Simulation summary

Compound; Space group; System; Theory; Remark; Top optical phonon [cm⁻¹]
F; P6₃/m, hexagonal; under an applied pressure of 1 GPa; CHGNet 0.3.0+D3(BJ) (machine-learned potential); "doubtful: it relaxed to a cell whose proportions differ from the given one's by over 8%; without LO-TO splitting"; 1061